Computed values

Within HSE06, Si2TeS3 (C2) is found to have a computed VBM–CBM gap of 2.95 eV.
Sn2Ge2SSe3 (Pm) (2 + 2 superlattice) was studied in HSE06@PBE, where its computed VBM–CBM gap equals 0.90 eV.